DFT results

Crystal & Space group & Functional & Unscreened Drude plasma energy [eV] & First (lowest) plasmon energy [eV] & Solar absorptance of an opaque sample [%] & Visible light transmission (VLT) through a 10 nm film [%] & Mean ε2 over 800–2500 nm (interband only, no Drude term) \\
\hline
HfZrRuIr & F$\bar{4}$3m & DFT (r2SCAN) & 5.49 & 13.96 & 45 & 28 & 23 \\